DFT results

1. monoclinic ScBrI2 (P21/m): r²SCAN+D3(BJ) static dielectric constant 7.6